amorphous indium-zinc oxide (1:2 In:Zn), Zn atom (bonded to 3 O and 1 H; to 4 O without the defect; 1.88 Å from the defect) at interstitial H (charge -1; as H on metal; nearest metals Zn at 1.6 Å, Zn at 1.9 Å, In at 2.2 Å, Zn at 3.0 Å and In at 3.4 Å)
functional: DFT (r2SCAN)
remark: not checked against measurements; a learned potential made the glass; usually not the lowest form at this charge; without the cell's charged background, about 0.2 eV higher per unit of positive charge; with the core hole its sign may differ
initial-state Zn 1s core-level shift (CLS) from the mean Zn binding energy in the defect-free film: 0.70 eV
initial-state contribution to the Zn 1s binding energy shift, referenced to the same atom with no defect present: 0.50 eV

Cl transport along the Σ5 (001) twist grain boundary in fcc Ir
functional: DFT (r2SCAN)
remark: this method missed its lab check
migration energy of the Cl–vacancy pair on Ir sites along [310]: 2.49 eV
migration energy of the Cl–vacancy pair on Ir sites along [-130]: 2.49 eV

MgZn3Se4 [P-43m], B on Se's site, an ordered alloy
functional: DFT (r2SCAN)
remark: this charge state isn't settled
Bader charge on B for defect charge state q = +5: 0.88 e
Bader charge on B for defect charge state q = +3: 0.43 e
Bader charge on B for defect charge state q = -1: -0.76 e
Bader charge on B for defect charge state q = -2: -0.99 e

aqueous-phase hydrolysis of the Si-O linkage by H3O⁺ in the Si(OH)F2-OSiH3 cluster representing SiO2, etchant at 1 mol/L, no additional explicit waters, associative path
functional: ωB97M-V/SMD//B3LYP-D4
remark: this method missed its lab check; with so few waters the barrier may be far off
effective activation Gibbs energy at 25 °C (maximum rise above the lowest preceding minimum, reactants included): 94.6 kJ mol⁻¹
log10(k_Eyring/s⁻¹) per bond at 25 °C with 1 mol/L etchant: -3.8
Eyring log(k_2/M⁻¹ s⁻¹) per bond at 25 °C and infinite dilution: -3.8

aqueous conversion of [VO(C2H5O7P2)(OH)(H2O)2]²⁻ (distorted octahedral, doublet, ligand bound by 2 phosphoryl O, protonated at alcohol O and phosphoryl O) to [VO(C2H4O7P2)(H2O)2]²⁻ (trigonal bipyramidal, doublet, ligand bound by 2 phosphoryl O, protonated at alcohol O), balanced by liquid water; ligand, in any protonation state: 1-hydroxyethane-1,1-diphosphonate
functional: ωB97M-V/SMD//B3LYP-D4 with no outer waters
remark: not checked against measurements
standard free energy change ΔG° at 25 °C: 15.0 kJ mol⁻¹

amorphous gallium-zinc oxide (2:1 Ga:Zn), Ga atom (neighbours O at 1.89, 1.90, 2.08 and 2.12 Å; H at 1.63 Å; nearest metal Ga at 2.96 Å; 1.63 Å from the defect) at an O vacancy holding one H (charge -1; as H on metal; the missing O was bonded to 2 Ga and 1 Zn; nearest metals Ga at 1.6 Å, Zn at 1.8 Å, Ga at 3.1 Å, Zn at 3.4 Å and Ga at 3.5 Å)
functional: r²SCAN ΔSCF
remark: not checked against measurements; a learned potential made the glass; metals trap two of the electrons; without the cell's charged background, about 0.2 eV higher per unit of positive charge
Ga 2p BE shift vs. mean Ga BE of the defect-free film: 0.18 eV

free-standing wurtzite (P6_3mc) GaN(0001) slab with 6 cation layers, OH⁻/H⁺ adsorbed on the positive/negative polar surface, 3 of each per 2×2 supercell of area 35 Å²
functional: r²SCAN+rVV10
remark: not checked against measurements; sensitive to the arrangement of H; the k-mesh can miss a band edge
ionization energy at the positive polar face: 5.12 eV
electron affinity E_vac − E_C on the side with positive bound polarization charge: 2.89 eV

zirconium mononitride (ZrN) [Fm-3m, cubic], palladium-on-nitrogen substitution (Pd_N), element-rich limits at μ_i = μ_i(pure element) or where a vacancy formation energy reaches zero, other compounds neglected
functional: RPBE on r²SCAN geometries
remark: not checked against measurements
heat of solution of bulk palladium at the Zr-rich limit: 2.63 eV
heat of solution of bulk palladium at the N-rich limit: 4.60 eV

homogeneous gas reaction in which InF3 and SiCl(CH3)3 swap ligands to yield InClF2 and SiF(CH3)3
functional: PW6B95-D3(BJ)//ωB97X-D3(BJ)
remark: not checked against measurements
enthalpy barrier at 298 K with respect to the free reactants on the singlet potential energy surface: -42.6 kJ mol⁻¹

SiHCl2 adsorbed on Ru/Si-terminated CsCl-type RuSi(110) precovered with 16.5 Ru per nm², 0.97 nm² cell
functional: r²SCAN+rVV10//rev-vdW-DF2
remark: the same calculation in rev-vdW-DF2 missed its lab check on clean surfaces; the surface itself rearranges; the program warned about an electronic state; an adsorbed state may be short-lived
reaction energy to form it from the gases HCl, SiH4 and H2: -4.29 eV
ΔE_ads relative to the clean surface (positive = weaker adsorption): -1.01 eV

α-aluminium oxide [R-3c, rhombohedral], magnesium–gallium defect pair (Mg_Al–Ga_Al), charge 0, spin 1/2, about C1 symmetry, nucleus: Mg with 6 O at 1.94 to 2.07 Å, part of the defect, 2.02 Å from the atom with the most spin
functional: DD-PBE0 on HSE06 geometries
C_Q(²⁵Mg): 5.49 MHz
local spin population from Voronoi analysis: -0.002 electrons

adjacent substitutional niobium (on the tungsten site) and phosphorus (on the selenium site) in free-standing monolayer 2H-WSe2
functional: hybrid DFT (HSE06)
remark: such sites, shapes and spins missed their lab check
Nb Bader charge, charge state -1: 1.48 e
nearest-neighbor P–W distance in charge state -1: 2.38 Å
P Bader charge, charge state -1: -0.65 e
net spin magnetic moment (q = -2): 0.0 Bohr magnetons
nearest-neighbor Nb–P distance in charge state -2: 2.48 Å
Nb Bader charge, charge state -2: 1.46 e

4H-carborundum, vanadium-on-silicon substitution, 4H polytype, charge +1, on the Si site with 4 C at 1.89 to 1.90 Å, atom: Si with 4 C at 1.87 to 1.91 Å, 3.1 Å from the defect
functional: r²SCAN ΔSCF
remark: such values missed their lab check; the frozen core may make Si's shifts 10 to 20% too large
Si 2p core-level shift relative to the same site in the perfect crystal: 0.47 eV
Si 2p BE shift referenced to the mean over Si sites in the pristine host: 0.45 eV
initial-state component of the silicon 2p XPS chemical shift, referenced to the same crystallographic site in the defect-free host: 0.52 eV
final-state relaxation contribution to the Si 2p BE shift from the perfect-lattice value at the same site: -0.05 eV

Si2N2O/Si(001) stack, Si atom (bonded to 1 H at 1.48 Å, 2 N at 1.64 to 1.71 Å and 1 O at 1.77 Å; 2.3 Å from the defect's centre; 3.7 Å into the amorphous Si2N2O from the interface) at an N vacancy (charge +1; 2.7 Å into the amorphous Si2N2O from the interface) in a stack
functional: hybrid DFT (HSE06)
remark: one small model of the interface; atoms move off their sites
Si IAO charge (ground state): 1.37 e

α-calcium difluoride, rhodium-on-calcium substitution (Rh_Ca)
functional: r²SCAN with HSE06 band edges
remark: less sure for a partly filled d or f shell; the host's gap may be too narrow
trap level E_t − E_v (2+/+): 2.06 eV
trap depth E_c − E_t (2+/+): 7.38 eV
trap level E_t − E_v (+/0): 3.32 eV
trap depth E_c − E_t (+/0): 6.12 eV
trap level E_t − E_v (0/−): 6.37 eV
trap depth E_c − E_t (0/−): 3.07 eV

amorphous Ga-Zn oxide (Ga:Zn = 5:1), Ga atom (bonded to 4 O; 2.78 Å from the defect) at an O vacancy (charge +2; the missing O was bonded to 3 Ga; nearest metals Ga at 1.9 Å, Ga at 2.8 Å, Ga at 2.9 Å, Ga at 3.1 Å and Ga at 3.6 Å)
functional: HSE06 on r²SCAN geometries
remark: such values missed their lab check; a learned potential made the glass; includes a lasting rearrangement of the glass
C_Q (e²qQ/h) of ⁷¹Ga: 27.2 MHz

amorphous HfO2 surface with an OH density of 6.7 nm⁻², etch step *Hf + *OH + HF(g) + HF(g) → *Hf-F + HF(g) + H2O(g) (HF turning OH into H2O, with a second HF as the proton's relay), 1.19 nm² surface cell
functional: HSE06-D3(BJ)//r²SCAN+rVV10
remark: not checked against measurements; a better way to the gas may need less; no saddle was found; one patch of a glass that a learned potential made; the barrier from the intact adsorbed state is unknown
maximum energy climb along the path through desorption, from any state to a later one: 1.87 eV

β-Si3N4(0001) with NH2 at 6.0 × 10¹⁴ cm⁻² and NH at 6.0 × 10¹⁴ cm⁻², reaction N-AlMe(OiPr)* + N2H4 → N-Al(OiPr)(NHNH2)* + CH4 (co-reactant's ligand exchange; following N-H* + AlMe2(OiPr) → N-AlMe(OiPr)* + CH4; the grafted Al is bonded to one N and two NH2 of the surface), 1.50 nm² supercell
functional: transition-state theory on HSE06-D3(BJ)//r²SCAN+rVV10 with a ωB97M-V cluster correction
remark: r2SCAN+rVV10 missed its lab check on barriers; a lower path may exist
log10 of the barrier-crossing rate in s⁻¹ per vacant site from the gas phase at 100 °C and 1 Torr: -9.6
log10 of the barrier-crossing rate in s⁻¹ per vacant site from the gas phase at 200 °C and 1 Torr: -6.9
log10 of the barrier-crossing rate in s⁻¹ per vacant site from the gas phase at 300 °C and 1 Torr: -5.1
log10 of the barrier-crossing rate in s⁻¹ per vacant site from the gas phase at 400 °C and 1 Torr: -3.8
lg(k/s⁻¹) for passage over the barrier from the adsorbed state at 100 °C: -5.3
lg(k/s⁻¹) for passage over the barrier from the adsorbed state at 200 °C: -1.3

near-surface H out-diffusion in Mo(111), re-emergence of the weakest-bound H (9.7 nm⁻², 5/cell) from the most stable site up to 2.15 Å under the surface to the most stable surface site, other adatoms remaining on top, no tunneling
functional: r²SCAN+rVV10 + harmonic transition-state theory on rescaled rev-vdW-DF2 geometries and vibrations
remark: not checked against measurements
log10 k (k in s⁻¹) at 200 °C: 10.3
log10 k (k in s⁻¹) at 300 °C: 10.8
log10 k (k in s⁻¹) at 400 °C: 11.2

Br-terminated Ge(100)-(2×1), one Br per dimer atom, etch step (*Ge)GeBr3 + F(g) → *Ge• + GeBr3F(g) (F• breaking the last Ge-Ge back bond; once the site has reacted with 2 Br2), 1.28 nm² surface cell
functional: HSE06-D3(BJ)//r²SCAN+rVV10 with a ωB97M-V cluster correction
remark: r2SCAN+rVV10 missed its lab check on barriers; includes the strain of a crowded layer; other bonds change too; semilocal DFT tends to lower or remove radicals' barriers
reverse barrier height referenced to the adsorbed products: 5.00 eV
maximum energy climb along the path through desorption, from any state to a later one: 0.53 eV

rock salt AlN with Sr on 8.33% of the cation sites and Ti on 8.33% of the cation sites, stress-free, one quasi-random Al40Sr4Ti4N48 cell
functional: DFT (PBEsol)
remark: the same calculation in r2SCAN+rVV10 missed its lab check
relative energy with respect to the wurtzite phase: 279.4 meV per formula unit

nickel disilicide (NiSi2) [Fm-3m, cubic], V_Ni–O complex, O in 2-fold Si coordination
functional: DFT (r2SCAN)
remark: rough, from a coarse k-mesh
V_rel: 3.6 Å³

InAl3As4 [P-43m, cubic], germanium-on-arsenic substitution (Ge_As), atomically ordered alloy
functional: DD-RSH-CAM
remark: this method missed its lab check on levels
zero-phonon line energy E_ZPL for capture of an electron by the defect with charge 0: 1.74 eV
Franck–Condon relaxation energy on electron trapping by the 0 charge state: 0.28 eV
mean phonon energy of the q → q − 1 electron-capture transition with q = 0: 28 meV
lower bound on the HR factor for electron capture at charge 0: 10.2
classical barrier for nonradiative electron capture in the 0 charge state: 1.86 eV
E_em (radiative e⁻ capture, initial charge 0): 1.46 eV

hafnium orthosilicate (HfSiO4) [I4_1/amd, tetragonal], phosphorus-on-silicon substitution (P_Si), net charge -1 e
functional: DFT (r2SCAN)
remark: such values missed their lab check, which had only other elements
Hf 4f binding energy shift relative to defect-free bulk in the initial-state approximation (single atom 2.9 Å from the defect centre): -0.18 eV
Hf 4f binding energy shift relative to defect-free bulk in the initial-state approximation (single atom 3.2 Å from the defect centre): -0.80 eV
Hf 4f binding energy shift relative to defect-free bulk in the initial-state approximation (single atom 3.4 Å from the defect centre): -0.21 eV
Hf 4f binding energy shift relative to defect-free bulk in the initial-state approximation (single atom 4.1 Å from the defect centre): -0.99 eV